Calculations on melt-quenched amorphous AlHfSiZrOxNy (Al:Hf:Si:Zr = 48:42:5:5, O:N = 67:33) with DFT-r2SCAN (remark: a learned potential made the glass) yield an ε(0) of 15.2.

With DFT-r2SCAN, we obtain for melt-quenched amorphous Sn0.61Ga0.32Zn0.07O1.77 (remark: a learned potential made the glass) an ε(0) of 13.9.

Calculations on melt-quenched amorphous Hf0.45Ti0.3Al0.25O1.875 with DFT-r2SCAN (remark: a learned potential made the glass) yield an ε(0) of 17.9.

Calculations on amorphous Ga78Sn22 oxide with DFT-r2SCAN (remark: a learned potential made the glass) yield an ε(0) of 12.5.

Calculations on melt-quenched amorphous La0.9Ti0.1O1.55 with DFT-r2SCAN (remark: a learned potential made the glass) yield an ε(0) of 25.4.

Calculations on melt-quenched amorphous Ti0.76Hf0.24O2 with DFT-r2SCAN (remark: a learned potential made the glass) yield an ε(0) of 27.6.

Calculations on melt-quenched amorphous Sn0.63Ge0.27Zn0.1O1.9 with DFT-r2SCAN (remark: a learned potential made the glass) yield an ε(0) of 14.1.

With DFT-r2SCAN, we obtain for melt-quenched amorphous As15Ga30Ge25Se30 (remark: a learned potential made the glass) an ε(0) of 17.3.

With DFT-r2SCAN, we obtain for melt-quenched amorphous Zn0.44Si0.29In0.27O1.425 (remark: a learned potential made the glass) an ε(0) of 11.1.

Calculations on melt-quenched amorphous Ge30S32Si38 with DFT-r2SCAN (remark: a learned potential made the glass) yield an ε(0) of 12.8.

With DFT-r2SCAN, we obtain for melt-quenched amorphous SiLaZrOxNy (Si:La:Zr = 80:15:5, O:N = 65:35) (remark: a learned potential made the glass) an ε(0) of 9.50.

With DFT-r2SCAN, we obtain for amorphous Zn39Hf27Sn22Zr12 oxide (remark: a learned potential made the glass) an ε(0) of 16.7.